Calculated properties

GFN1-xTB (tight binding) predicts that Si<sub>2</sub>Ge<sub>3</sub>C (No. 44) (sheared by +2.25% between the [010] and [100] axes) has a lowest optical phonon frequency at Γ (imaginary shown as negative) of 73.15 cm⁻¹.
DFT (PBEsol) predicts that Cu<sub>2</sub>Lu<sub>2</sub>Sr<sub>2</sub>Se<sub>3</sub>S<sub>3</sub> (No. 8) (uniaxially strained by +3% along [010]) has a lowest optical phonon frequency at Γ (imaginary shown as negative) of 49.18 cm⁻¹, a mean clamped-ion dielectric constant of 7.473 and a directionally averaged long-wavelength refractive index of 2.734.
Stillinger-Weber (force field) gives Hg<sub>4</sub>CdSe<sub>4</sub>Te (No. 8) a lowest optical phonon frequency at Γ (imaginary shown as negative) of 44.92 cm⁻¹.
SevenNet-l3i5 (machine-learned potential) predicts that FeB-type titanium monosilicide (No. 62) (+1% isotropic strain within the (001) plane) has a lowest optical phonon frequency at Γ (imaginary shown as negative) of 157.8 cm⁻¹.
r2SCAN meta-GGA gives HgNa<sub>2</sub>SiS<sub>4</sub> (No. 121) (uniaxially strained by -4.5% along [110]) a lowest optical phonon frequency at Γ (imaginary shown as negative) of 36.76 cm⁻¹.
DFT-LDA predicts that TlAsTe<sub>2</sub> (No. 160) has a lowest optical phonon frequency at Γ (imaginary shown as negative) of 48.88 cm⁻¹.
MACE-MPA-0 (machine-learned potential) gives Ni<sub>2</sub>TiSi (No. 225) a lowest optical phonon frequency at Γ (imaginary shown as negative) of 139.1 cm⁻¹.
DFT (PBEsol) predicts that Au<sub>3</sub>AgY<sub>2</sub>Mg<sub>2</sub> (No. 107) has a lowest optical phonon frequency at Γ (imaginary shown as negative) of 45.34 cm⁻¹.
r2SCAN meta-GGA gives BaAuIn (P-6m2) (on the lattice of BaPdIn) a lowest optical phonon frequency at Γ (imaginary shown as negative) of 55.43 cm⁻¹.
HSE06 hybrid DFT gives Ga<sub>2</sub>Ir<sub>2</sub>Y (No. 139) a lowest optical phonon frequency at Γ (imaginary shown as negative) of 96.14 cm⁻¹.
r2SCAN meta-GGA predicts that CdK<sub>2</sub>SiTe<sub>4</sub> (No. 121) (sheared by +1.2% between the [110] and [001] axes) has a lowest optical phonon frequency at Γ (imaginary shown as negative) of 45.32 cm⁻¹, a mean clamped-ion dielectric constant of 6.025 and a directionally averaged long-wavelength refractive index of 2.455.
r2SCAN meta-GGA predicts that tungsten triselenide (No. 221) (+2.4% isotropic strain within the (001) plane) (remark: doubtful) has a lowest optical phonon frequency at Γ (imaginary shown as negative) of -102.7 cm⁻¹.
MACE-MPA-0 (machine-learned potential) predicts that Cd5Se3Te2 (R3m) (+1.5% uniaxial strain along [0001]) has a lowest optical phonon frequency at Γ (imaginary shown as negative) of 22.08 cm⁻¹.
DFT (PBEsol) predicts that GaBAs<sub>2</sub> (No. 156) (+1.2% isotropic strain within the (0001) plane) has a lowest optical phonon frequency at Γ (imaginary shown as negative) of 75.26 cm⁻¹, an average lattice thermal conductivity at room temperature of 39.29 W/m·K, a κ<sub>L</sub> perpendicular to c at room temperature of 42.06 W/m·K, a κ<sub>L</sub> along the c axis at room temperature of 33.74 W/m·K and a direction-averaged lattice contribution to the thermal conductivity at room temperature with every element isotopically pure of 40.33 W/m·K.
N12 predicts that Be<sub>4</sub>Se<sub>3</sub>O (No. 215) (uniaxially strained by +1% along [110]) has a lowest optical phonon frequency at Γ (imaginary shown as negative) of 151.6 cm⁻¹, a mean clamped-ion dielectric constant of 5.876 and a directionally averaged long-wavelength refractive index of 2.424.
GFN1-xTB (tight binding) gives B20 cobalt monosilicide (+3% strain along the [111] axis, no transverse cell relaxation) a lowest optical phonon frequency at Γ (imaginary shown as negative) of 152.2 cm⁻¹.
PET-OMAD-S (machine-learned potential) predicts that TaRbF<sub>3</sub> (No. 221) (-0.75% isotropic strain within the (001) plane) has a lowest optical phonon frequency at Γ (imaginary shown as negative) of 68.82 cm⁻¹.
DFT (PBEsol) gives In6GaSb2As5 (R3m) a lowest optical phonon frequency at Γ (imaginary shown as negative) of 22.60 cm⁻¹, an average lattice thermal conductivity at room temperature of 9.709 W/m·K, a κ<sub>L</sub> perpendicular to c at room temperature of 10.40 W/m·K and a direction-averaged lattice contribution to the thermal conductivity at room temperature with every element isotopically pure of 9.743 W/m·K.
r2SCAN meta-GGA predicts that monoclinic Mg₂Cd₄TeSSe₄ (C2/m) ((001)-plane biaxial strain: -2.25%) has a lowest optical phonon frequency at Γ (imaginary shown as negative) of 32.60 cm⁻¹.
PET-OMAD-S (machine-learned potential) predicts that Zn<sub>5</sub>CdS<sub>5</sub>Se (No. 156) has a lowest optical phonon frequency at Γ (imaginary shown as negative) of 33.24 cm⁻¹.
r2SCAN meta-GGA predicts that Zn<sub>4</sub>Mg<sub>4</sub>S<sub>5</sub>Se<sub>3</sub> (No. 160) has a lowest optical phonon frequency at Γ (imaginary shown as negative) of 27.02 cm⁻¹, an average lattice thermal conductivity at room temperature of 10.59 W/m·K, a κ<sub>L</sub> perpendicular to c at room temperature of 12.59 W/m·K, a κ<sub>L</sub> along the c axis at room temperature of 6.599 W/m·K and a direction-averaged lattice contribution to the thermal conductivity at room temperature with every element isotopically pure of 11.12 W/m·K.
DFT (PBEsol) gives Ca<sub>4</sub>TeSeF<sub>4</sub> (No. 65) (+2% isotropic strain within the (001) plane) a lowest optical phonon frequency at Γ (imaginary shown as negative) of 59.21 cm⁻¹.
Tersoff (force field) predicts that silicon carbide (No. 156) has a lowest optical phonon frequency at Γ (imaginary shown as negative) of 194.1 cm⁻¹.
PET-MAD-S 1.6 (machine-learned potential) predicts that BaSiN<sub>2</sub> (No. 122) has a lowest optical phonon frequency at Γ (imaginary shown as negative) of 27.79 cm⁻¹.